Calculated properties

VNiGa (#187), (11-20) facet, thickness t = 8.1 Å | HSE03 | work function: 4.67 eV
perovskite calcium metaplumbate, (001) facet, thickness t = 5.7 Å | HSE06 | electron affinity: 3.90 eV
Hf2Ni3CuAl2 (#156), (11-20) facet, thickness t = 4.1 Å | HSE06 (remark: doubtful: it includes the strain energy of another functional's geometry) | surface energy: 2.10 J/m²
magnesium metagermanate ilmenite, (10-11) facet, thickness t = 16.4 Å | PBEsol | surface energy: 1.70 J/m²
strontium trisulfide (#41) | MS-B86bl | volume: 26.8 Å³ per atom
WPd3 (I4/mmm), (100) surface, 7.7 Å film | EAM (force field) | surface energy: 1.74 J/m²
MgAg6Bi (#187), neutral vacancy on the silver sublattice (site 2 of 2), pure-element reservoirs, 24-atom supercell | PET-OMat-S (machine-learned potential) | defect formation energy: 0.36 eV
Y2Ni2O5 (#84) | r2SCAN | volume: 11.4 Å³ per atom
Y5Ge3 (#193), hafnium dopant on an yttrium site (8-fold site), 1 of 20 replaced | HSE06 | density of states within about 0.4 eV of the Fermi level: 0.442 states/eV per atom
BaB2GeO6 (R-3) | r2SCAN+D3(BJ) | energy of formation: -2.60 eV per atom
BaIrPdO6 (#149) | PBEsol | bulk modulus: 93 GPa
TiNi4 (I4/m) | MACE-MPA-0 (machine-learned potential) | energy of formation: -0.31 eV per atom